Computed values

We ran rev-vdW-DF2 on the reaction TiCl4* → TiCl3* + Cl* on Al-terminated γ-TiAl(110) precovered with 3.7 CH3CH(CH2)CH3 per nm² (1.37 nm² surface supercell) (remark: this method missed its lab check on clean surfaces' barriers; the barrier may be too high, as the path starts above the reactants' lowest state; the surface itself rearranges; the layer rearranges into a higher form than its reference, and a lower one may exist; may include a further rebuilding of the surface; any barrier to entering the layer is left out) and found that its E_a,app (from the gas-phase reactant) is -0.33 eV. When the reaction SiH3N(CH3)2* → SiH2N(CH3)2* + H* on Co/Si-terminated CoSi(100) precovered with 20.5 Co per nm² (1.17 nm² cell) is calculated with r2SCAN+rVV10//rev-vdW-DF2 (remark: the same calculation in rev-vdW-DF2 missed its lab check on clean surfaces' barriers; the energy of spin polarization is rev-vdW-DF2's; the slab's lower magnetic state isn't used; a reactant or product has no intact minimum), the E_a,app (from the gas-phase reactant) is -2.59 eV.